Calculated properties

Compound & Space group & System & Functional & Remark & Diffusion activation energy at constant vacancy concentration [eV] \\
\hline
hexagonal titanium aluminum carbide (Ti$_2$AlC) & P6$_3$/mmc & vacancy-mediated Cd diffusion, Al-site substitutional–vacancy pair, vacancy also on the Al site & PBEsol on r²SCAN geometries & the same calculation in r2SCAN missed its lab check & 0.72 \\
NiSi2 & Fm-3m & Pt migration by the vacancy mechanism, on Si's site, paired with a vacancy of Si & optB86b-vdW on r²SCAN geometries & the same calculation in r2SCAN missed its lab check; a lower, disordered structure isn't counted; may not be converged with the cell's size; an upper bound & 1.94 \\
TaSi2 & P6222 & La migration by the vacancy mechanism, on Si's site, paired with a vacancy of Si & PBEsol on r²SCAN geometries & the same calculation in r2SCAN missed its lab check & 0.03 \\
cubic Os-Al compound OsAl & Pm$\bar{3}$m & vacancy-mediated Fe diffusion, Al-site substitutional–vacancy pair, vacancy also on the Al site & RPBE on r²SCAN geometries & the same calculation in r2SCAN missed its lab check & 4.09 \\
trigonal tantalum carbide (Ta$_2$C) & P$\bar{3}$m1 & vacancy-mediated La diffusion, Ta-site substitutional–vacancy pair, vacancy also on the Ta site & optB86b-vdW on r²SCAN geometries & the same calculation in r2SCAN missed its lab check & 2.01 \\
hexagonal molybdenum carbide (MoC) & P$\bar{6}$m2 & vacancy-mediated In diffusion, C-site substitutional–vacancy pair, vacancy also on the C site & PBEsol on r²SCAN geometries & the same calculation in r2SCAN missed its lab check; an upper bound & 2.09 \\
IrO2 & P42/mnm & Y migration by the vacancy mechanism, on Ir's site, paired with a vacancy of Ir & RPBE on r²SCAN geometries & the same calculation in r2SCAN missed its lab check; a structure wasn't relaxed in its final electronic state & 3.99 \\
Ru2Al3 & I4/mmm & Be migration by the vacancy mechanism, on Ru's site, paired with a vacancy of Ru & RPBE on r²SCAN geometries & the same calculation in r2SCAN missed its lab check & 2.50 \\
cubic titanium carbide (TiC) & Fm$\bar{3}$m & vacancy-mediated Ir diffusion, C-site substitutional–vacancy pair, vacancy also on the C site & optB86b-vdW on r²SCAN geometries & the same calculation in r2SCAN missed its lab check & 1.98 \\
cubic Ir-Al compound IrAl & Pm$\bar{3}$m & vacancy-mediated Os diffusion, starting from an Os_Al–V_Al pair, whose minimum-energy arrangement puts Os on the Ir sublattice & PBEsol on r²SCAN geometries & the same calculation in r2SCAN missed its lab check; an upper bound & 1.73 \\
Mo2C & Pbcn & Y migration by the vacancy mechanism, on Mo's site, paired with a vacancy of Mo, axes a < c < b & PBEsol on r²SCAN geometries & the same calculation in r2SCAN missed its lab check & 2.52 \\
trigonal tantalum nitride (Ta$_2$N) & P$\bar{3}$1m & vacancy-mediated Cd diffusion, Ta-site substitutional–vacancy pair, vacancy also on the Ta site & RPBE on r²SCAN geometries & the same calculation in r2SCAN missed its lab check & 3.33 \\